Relaxed structures from a DFT study of Pt on Si's site at the perfect screw dislocation in Si (Fd-3m)

They can include metastable forms and reference structures, such as a clean host or a free molecule. Learned potentials proposed many of the starting structures, and made any amorphous part.

The defect in the dipole's cell (PtSi575), relaxed in r2SCAN:
576
Lattice="20.3435 -18.8596 1.9249 19.8426 18.8596 -1.9245 0 0 15.3992" pbc="T T T"
Si 28.891 9.812 -0.947
Si 13.276 8.979 -0.693
Si 26.66 9.063 -0.719
Si 13.276 6.62 -0.63
Si 15.498 9.778 -0.552
Si 24.409 13.006 -0.567
Si 17.763 5.878 -0.461
Si 24.442 5.922 -0.524
Si 19.971 9.039 -0.489
Si 22.194 9.843 -0.529
Si 15.493 12.136 -0.515
Si 22.185 12.202 -0.477
Si 19.982 6.683 -0.448
Si 17.713 12.935 -0.438
Si 17.793 3.524 -0.322
Si 17.682 15.291 -0.298
Si 19.898 16.104 -0.282
Si 13.571 -0.452 0.046
Si 15.736 0.366 -0.033
Si 39.046 0.379 0.026
Si 19.848 18.456 -0.034
Si 5.595 0.439 0.083
Si 28.799 0.498 0.3
Si 13.505 -2.811 0.357
Si 5.487 2.784 0.358
Si 34.525 3.467 0.402
Si 26.821 -2.723 0.456
Si 32.309 2.639 0.527
Si 11.32 -3.702 0.643
Si 7.719 3.509 0.605
Si 11.306 -6.021 0.72
Si 7.711 5.884 0.696
Si 29.119 -6.711 0.798
Si 30.019 6.663 0.859
Si 30.022 9.024 0.929
Si 9.055 -6.688 1.048
Si 9.925 6.656 1.041
Si 9.921 9.02 0.956
Si 31.325 -5.938 1.146
Si 27.777 5.971 1.192
Si 12.149 9.784 1.186
Si 25.547 9.846 1.248
Si 31.147 -3.589 1.297
Si 12.205 2.68 1.345
Si 27.775 3.64 1.277
Si 14.407 5.852 1.341
Si 25.544 12.211 1.308
Si 6.76 -2.666 1.382
Si 16.631 6.649 1.438
Si 23.326 6.705 1.411
Si 16.622 9.007 1.39
Si 23.318 9.062 1.379
Si 18.843 9.808 1.435
Si 14.366 12.924 1.395
Si 4.54 -3.49 1.507
Si 25.575 2.782 1.535
Si 14.425 3.492 1.488
Si 21.106 5.902 1.484
Si 18.832 12.164 1.48
Si 21.051 12.967 1.471
Si 33.425 -2.817 1.601
Si 10.286 -0.549 1.601
Si 18.919 2.736 1.636
Si 21.132 3.545 1.616
Si 21.02 15.322 1.613
Si 25.515 0.425 1.843
Si 33.427 -0.468 1.856
Si 23.348 -0.387 1.91
Si 35.666 0.346 1.937
Si 2.196 0.416 1.913
Si 12.405 0.356 1.879
Si 18.992 0.385 1.9
Si 16.785 -0.43 1.95
Si 6.675 -0.341 2.03
Si 19.152 -16.128 2.19
Si 21.365 -15.312 2.206
Si 21.291 -3.541 2.197
Si 16.835 -2.784 2.18
Si 23.51 -2.731 2.233
Si 21.345 -12.956 2.332
Si 19.089 -6.701 2.331
Si 21.309 -5.895 2.336
Si 14.622 -3.589 2.287
Si 35.646 2.695 2.28
Si 4.364 3.577 2.283
Si 16.881 -12.222 2.377
Si 23.563 -12.155 2.403
Si 16.876 -9.863 2.424
Si 23.561 -9.798 2.43
Si 19.097 -9.058 2.377
Si 14.632 -5.944 2.418
Si 28.078 -3.529 2.384
Si 14.658 -13.029 2.472
Si 25.774 -6.644 2.481
Si 10.154 -2.773 2.511
Si 12.414 -9.093 2.627
Si 25.78 -8.995 2.56
Si 12.417 -6.743 2.631
Si 28.005 -5.877 2.65
Si 31.166 3.47 2.574
Si 8.814 2.868 2.651
Si 31.155 5.839 2.709
Si 28.872 0.448 2.854
Si 8.71 0.562 2.929
Si 28.893 9.825 2.907
Si 7.933 -5.869 3.04
Si 11.059 5.854 3.034
Si 32.488 -6.717 3.092
Si 28.945 2.793 3.112
Si 7.945 -3.499 3.157
Pt 30.151 -2.691 3.224
Si 11.062 3.486 3.177
Si 13.28 6.646 3.224
Si 26.668 6.705 3.165
Si 13.27 9.012 3.155
Si 26.665 9.066 3.151
Si 24.444 5.926 3.332
Si 15.499 9.789 3.297
Si 22.191 9.837 3.317
Si 15.488 12.147 3.33
Si 24.406 12.997 3.27
Si 17.757 5.871 3.385
Si 19.978 6.677 3.397
Si 19.969 9.034 3.357
Si 22.183 12.194 3.368
Si 17.709 12.944 3.412
Si 34.672 -3.579 3.466
Si 3.388 -2.72 3.488
Si 15.565 2.701 3.47
Si 17.782 3.514 3.522
Si 24.465 3.57 3.457
Si 17.677 15.301 3.549
Si 36.897 -2.782 3.561
Si 22.253 2.763 3.56
Si 19.893 16.108 3.571
Si 26.792 -0.356 3.706
Si 3.241 -0.379 3.826
Si 36.868 -0.428 3.801
Si 15.607 0.358 3.824
Si 22.302 0.412 3.824
Si 39.078 0.385 3.844
Si 19.829 18.458 3.839
Si 13.382 -0.458 3.927
Si 20.11 -0.403 3.852
Si 5.406 0.437 3.901
Si 32.499 0.374 3.917
Si 22.497 -16.093 4.103
Si 18.024 -15.352 4.148
Si 17.958 -3.569 4.118
Si 20.173 -2.755 4.091
Si 17.975 -5.924 4.25
Si 24.716 -3.496 4.19
Si 13.491 -2.803 4.205
Si 5.475 2.797 4.208
Si 18.005 -12.992 4.28
Si 24.692 -12.927 4.33
Si 20.226 -12.183 4.267
Si 20.222 -9.823 4.303
Si 22.446 -9.018 4.341
Si 15.756 -6.727 4.329
Si 22.444 -6.657 4.283
Si 26.992 -2.681 4.273
Si 30.442 -0.599 4.343
Si 34.526 3.494 4.27
Si 13.541 -12.245 4.443
Si 15.758 -9.084 4.364
Si 24.672 -5.854 4.371
Si 32.303 2.697 4.426
Si 26.916 -12.14 4.498
Si 13.539 -9.891 4.505
Si 26.918 -9.781 4.504
Si 11.258 -3.526 4.457
Si 7.66 3.69 4.489
Si 29.149 -6.639 4.649
Si 11.265 -5.902 4.556
Si 7.673 6.011 4.56
Si 29.146 -9.008 4.742
Si 30.023 6.647 4.699
Si 9.928 9.047 4.798
Si 30.021 9.012 4.771
Si 9.05 -6.67 4.906
Si 31.373 -5.863 4.949
Si 9.924 6.684 4.881
Si 27.812 5.868 5.039
Si 12.145 9.834 5.033
Si 31.417 -3.488 5.069
Si 27.83 3.488 5.138
Si 25.531 9.868 5.093
Si 6.769 -2.697 5.201
Si 12.215 2.65 5.221
Si 14.407 5.838 5.185
Si 16.622 9.005 5.235
Si 23.312 9.064 5.228
Si 25.528 12.223 5.16
Si 14.374 12.934 5.25
Si 4.546 -3.505 5.343
Si 14.433 3.474 5.34
Si 21.099 5.906 5.331
Si 16.63 6.645 5.286
Si 23.318 6.707 5.259
Si 18.846 9.807 5.282
Si 18.837 12.165 5.325
Si 21.058 12.971 5.318
Si 33.628 -2.766 5.428
Si 25.594 2.775 5.38
Si 8.69 0.533 5.45
Si 18.91 2.737 5.48
Si 21.123 3.55 5.459
Si 21.031 15.328 5.457
Si 6.572 -0.372 5.733
Si 23.482 -0.377 5.748
Si 33.694 -0.414 5.742
Si 18.972 0.385 5.722
Si 25.711 0.431 5.652
Si 16.782 -0.433 5.751
Si 2.195 0.414 5.811
Si 35.854 0.386 5.794
Si 12.301 0.324 5.872
Si 19.166 -16.124 6.032
Si 21.379 -15.314 6.049
Si 21.324 -3.53 6.034
Si 16.828 -2.784 6.017
Si 14.617 -3.594 6.13
Si 23.558 -2.722 6.067
Si 35.69 2.721 6.125
Si 4.359 3.574 6.138
Si 21.357 -12.957 6.179
Si 16.887 -12.209 6.23
Si 19.103 -9.048 6.228
Si 19.098 -6.691 6.183
Si 21.32 -5.886 6.186
Si 14.666 -13.01 6.334
Si 23.576 -12.152 6.252
Si 16.881 -9.852 6.275
Si 23.571 -9.795 6.28
Si 25.796 -6.646 6.338
Si 14.631 -5.949 6.257
Si 12.408 -9.091 6.448
Si 25.798 -9.009 6.407
Si 12.408 -6.733 6.432
Si 28.051 -3.486 6.379
Si 8.823 2.758 6.355
Si 28.021 -5.853 6.519
Si 10.16 -2.883 6.504
Si 31.129 3.488 6.465
Si 31.14 5.856 6.57
Si 28.891 9.813 6.749
Si 10.267 -0.577 6.778
Si 30.396 -0.546 6.802
Si 7.915 -5.864 6.898
Si 11.042 5.855 6.871
Si 32.478 -6.649 6.951
Si 7.912 -3.498 7.036
Si 30.284 -2.856 6.988
Si 11.031 3.485 6.995
Si 26.658 6.717 6.963
Si 13.273 8.995 6.981
Si 26.658 9.067 6.97
Si 28.92 2.764 7.103
Si 13.274 6.632 7.055
Si 15.498 9.781 7.143
Si 24.407 13.006 7.132
Si 17.762 5.88 7.236
Si 24.442 5.921 7.17
Si 19.982 6.683 7.25
Si 19.97 9.041 7.21
Si 22.193 9.843 7.169
Si 15.494 12.139 7.178
Si 22.183 12.202 7.223
Si 34.721 -3.575 7.341
Si 3.408 -2.723 7.33
Si 15.582 2.708 7.326
Si 24.459 3.566 7.296
Si 17.715 12.937 7.26
Si 36.927 -2.773 7.434
Si 22.246 2.763 7.397
Si 17.793 3.524 7.375
Si 17.702 15.291 7.406
Si 19.911 16.104 7.422
Si 32.436 0.347 7.631
Si 22.296 0.408 7.622
Si 13.571 -0.452 7.743
Si 3.37 -0.379 7.684
Si 20.088 -0.403 7.674
Si 26.678 -0.369 7.707
Si 36.884 -0.425 7.706
Si 15.736 0.366 7.664
Si 39.071 0.39 7.723
Si 19.854 18.456 7.669
Si 5.595 0.439 7.781
Si 20.174 -2.754 7.924
Si 22.49 -16.092 7.963
Si 18.054 -15.327 7.993
Si 17.956 -3.563 7.957
Si 28.781 0.557 8.048
Si 18.022 -12.976 8.128
Si 20.239 -12.174 8.112
Si 22.443 -6.661 8.134
Si 17.969 -5.919 8.097
Si 24.657 -3.503 8.069
Si 13.504 -2.812 8.053
Si 5.487 2.784 8.056
Si 34.538 3.485 8.107
Si 24.692 -12.93 8.189
Si 20.228 -9.82 8.151
Si 15.754 -9.079 8.215
Si 22.449 -9.017 8.188
Si 15.748 -6.722 8.179
Si 24.665 -5.86 8.22
Si 26.878 -2.696 8.202
Si 32.321 2.669 8.244
Si 13.529 -12.226 8.298
Si 11.318 -3.702 8.341
Si 7.718 3.507 8.302
Si 26.907 -12.128 8.396
Si 13.526 -9.862 8.353
Si 26.91 -9.776 8.383
Si 11.306 -6.021 8.418
Si 7.711 5.882 8.394
Si 29.147 -6.664 8.515
Si 29.145 -9.028 8.6
Si 30.017 6.674 8.559
Si 30.023 9.032 8.628
Si 9.054 -6.688 8.746
Si 9.925 6.652 8.737
Si 9.924 9.015 8.652
Si 31.361 -5.895 8.874
Si 27.764 6.01 8.883
Si 12.16 9.758 8.879
Si 25.547 9.844 8.945
Si 31.365 -3.528 9.01
Si 12.204 2.68 9.041
Si 27.753 3.693 8.965
Si 14.405 5.856 9.031
Si 25.543 12.21 9.006
Si 6.756 -2.668 9.082
Si 16.63 6.65 9.135
Si 23.327 6.704 9.107
Si 16.619 9.008 9.088
Si 23.318 9.062 9.076
Si 18.841 9.808 9.135
Si 14.375 12.912 9.098
Si 4.535 -3.491 9.208
Si 25.569 2.795 9.232
Si 14.424 3.494 9.181
Si 21.106 5.902 9.181
Si 18.828 12.164 9.183
Si 21.048 12.966 9.173
Si 33.59 -2.795 9.266
Si 10.285 -0.55 9.3
Si 18.919 2.736 9.333
Si 21.132 3.545 9.311
Si 21.014 15.319 9.324
Si 25.5 0.436 9.535
Si 33.501 -0.451 9.56
Si 16.784 -0.429 9.647
Si 23.336 -0.381 9.608
Si 2.2 0.414 9.614
Si 12.405 0.355 9.577
Si 18.992 0.385 9.595
Si 35.718 0.366 9.638
Si 6.672 -0.342 9.729
Si 19.164 -16.117 9.889
Si 21.374 -15.304 9.905
Si 21.28 -3.54 9.889
Si 16.837 -2.783 9.871
Si 23.489 -2.724 9.925
Si 21.351 -12.949 10.032
Si 19.09 -6.698 10.029
Si 21.308 -5.893 10.033
Si 14.624 -3.587 9.981
Si 35.664 2.71 9.981
Si 4.362 3.571 9.983
Si 16.888 -12.213 10.077
Si 23.569 -12.148 10.102
Si 16.879 -9.857 10.123
Si 23.567 -9.79 10.13
Si 19.1 -9.054 10.075
Si 14.632 -5.942 10.115
Si 14.666 -13.015 10.173
Si 25.789 -6.628 10.192
Si 28.041 -3.493 10.248
Si 10.153 -2.774 10.21
Si 12.415 -9.088 10.326
Si 25.786 -8.983 10.263
Si 12.417 -6.74 10.33
Si 8.812 2.864 10.35
Si 31.157 3.49 10.28
Si 28.025 -5.862 10.376
Si 31.154 5.853 10.409
Si 28.793 0.576 10.544
Si 8.708 0.559 10.629
Si 28.893 9.829 10.608
Si 7.933 -5.869 10.739
Si 11.058 5.846 10.731
Si 32.508 -6.755 10.791
Si 28.908 2.879 10.808
Si 7.944 -3.5 10.856
Si 30.239 -2.767 10.927
Si 11.061 3.48 10.875
Si 13.283 6.632 10.922
Si 26.663 6.716 10.87
Si 13.275 8.992 10.855
Si 26.663 9.073 10.853
Si 24.44 5.931 11.032
Si 15.498 9.783 11.001
Si 22.191 9.835 11.017
Si 15.484 12.141 11.04
Si 24.407 12.993 10.972
Si 17.756 5.871 11.084
Si 19.978 6.676 11.096
Si 19.968 9.033 11.057
Si 22.183 12.192 11.069
Si 17.704 12.941 11.119
Si 34.711 -3.593 11.177
Si 3.384 -2.724 11.195
Si 15.564 2.704 11.167
Si 17.783 3.514 11.22
Si 24.458 3.576 11.157
Si 36.921 -2.786 11.272
Si 22.247 2.768 11.26
Si 17.658 15.295 11.275
Si 19.879 16.104 11.287
Si 26.757 -0.336 11.413
Si 3.238 -0.383 11.531
Si 36.882 -0.432 11.509
Si 15.608 0.36 11.522
Si 22.293 0.417 11.523
Si 19.823 18.454 11.548
Si 13.382 -0.457 11.625
Si 20.102 -0.401 11.551
Si 5.404 0.432 11.603
Si 32.499 0.359 11.589
Si 39.086 0.384 11.55
Si 22.497 -16.096 11.804
Si 18.037 -15.342 11.848
Si 17.949 -3.568 11.814
Si 20.158 -2.754 11.784
Si 30.377 -0.549 11.848
Si 17.972 -5.923 11.947
Si 24.624 -3.492 11.909
Si 13.494 -2.802 11.902
Si 5.471 2.79 11.909
Si 18.011 -12.986 11.981
Si 24.688 -12.935 12.03
Si 20.23 -12.18 11.966
Si 20.221 -9.823 12.003
Si 22.442 -9.02 12.04
Si 15.755 -6.725 12.028
Si 22.434 -6.661 11.983
Si 26.839 -2.669 12.012
Si 34.522 3.489 11.965
Si 13.542 -12.238 12.144
Si 15.759 -9.081 12.064
Si 24.654 -5.854 12.071
Si 32.301 2.683 12.111
Si 26.91 -12.155 12.197
Si 13.54 -9.885 12.205
Si 26.908 -9.801 12.203
Si 11.26 -3.526 12.156
Si 7.657 3.68 12.189
Si 11.266 -5.9 12.255
Si 7.667 5.998 12.259
Si 29.136 -9.05 12.446
Si 29.14 -6.693 12.363
Si 30.02 6.653 12.401
Si 9.925 9.013 12.501
Si 30.02 9.016 12.472
Si 9.05 -6.668 12.606
Si 9.92 6.658 12.582
Si 31.39 -6.029 12.692
Si 27.806 5.884 12.749
Si 31.4 -3.712 12.776
Si 12.151 9.767 12.754
Si 25.533 9.865 12.8
Si 6.77 -2.699 12.902
Si 12.215 2.649 12.922
Si 27.815 3.51 12.853
Si 14.407 5.837 12.89
Si 16.623 9.002 12.939
Si 23.312 9.064 12.93
Si 25.53 12.221 12.863
Si 4.548 -3.508 13.046
Si 14.434 3.473 13.042
Si 21.098 5.906 13.033
Si 16.631 6.642 12.987
Si 23.317 6.707 12.962
Si 18.846 9.805 12.983
Si 18.837 12.163 13.028
Si 14.356 12.915 12.963
Si 21.058 12.969 13.019
Si 33.576 -2.816 13.1
Si 25.582 2.785 13.084
Si 8.69 0.53 13.151
Si 18.909 2.738 13.181
Si 21.122 3.551 13.162
Si 21.031 15.326 13.162
Si 33.657 -0.458 13.42
Si 6.572 -0.375 13.435
Si 18.971 0.386 13.424
Si 25.689 0.441 13.363
Si 16.78 -0.431 13.452
Si 23.462 -0.373 13.453
Si 2.19 0.408 13.515
Si 35.823 0.358 13.488
Si 12.303 0.324 13.572
Si 19.168 -16.126 13.734
Si 21.276 -3.533 13.741
Si 16.828 -2.782 13.718
Si 21.379 -15.317 13.751
Si 14.617 -3.593 13.83
Si 23.487 -2.719 13.777
Si 35.675 2.699 13.819
Si 4.355 3.566 13.839
Si 21.353 -12.962 13.88
Si 16.885 -12.212 13.929
Si 19.099 -9.052 13.928
Si 19.089 -6.696 13.882
Si 21.307 -5.889 13.884
Si 14.663 -13.014 14.032
Si 23.572 -12.16 13.952
Si 16.878 -9.855 13.975
Si 23.561 -9.805 13.978
Si 25.776 -6.665 14.03
Si 14.632 -5.947 13.958
Si 27.981 -3.512 14.032
Si 12.408 -9.089 14.149
Si 25.787 -9.026 14.104
Si 12.409 -6.731 14.133
Si 8.822 2.754 14.057
Si 27.997 -5.879 14.209
Si 10.164 -2.884 14.204
Si 31.125 3.477 14.153
Si 31.136 5.847 14.265
Si 30.361 -0.608 14.363
Si 10.268 -0.578 14.478
Si 7.917 -5.864 14.599
Si 30.219 -2.92 14.599
Si 11.042 5.848 14.577
Si 32.487 -6.743 14.677
Si 7.916 -3.499 14.736
Si 11.031 3.48 14.699
Si 26.662 6.71 14.68
Si 28.924 2.733 14.793
Si 3.408 -2.723 15.032
Si 15.582 2.709 15.029
Si 24.457 3.568 15.005
Si 34.62 -3.594 15.062
Si 22.244 2.764 15.103
Si 36.856 -2.788 15.151
Si 32.383 0.31 15.288
Si 22.292 0.411 15.331
Si 3.371 -0.379 15.386
Si 20.085 -0.403 15.379
Si 26.67 -0.382 15.403
Si 36.85 -0.438 15.41
Si 20.16 -2.754 15.639
Si 22.486 -16.098 15.666
Si 18.041 -15.342 15.692
Si 17.947 -3.563 15.666
Si 24.611 -3.522 15.746
Si 18.013 -12.988 15.827
Si 20.231 -12.184 15.812
Si 22.427 -6.673 15.831
Si 17.966 -5.92 15.799
Si 24.685 -12.939 15.889
Si 20.22 -9.829 15.851
Si 15.752 -9.082 15.916
Si 22.44 -9.027 15.887
Si 15.747 -6.725 15.88
Si 24.646 -5.876 15.912
Si 13.526 -12.232 15.996
Si 26.899 -12.143 16.095
Si 13.524 -9.867 16.053
Si 26.897 -9.797 16.079
Si 29.131 -9.064 16.295
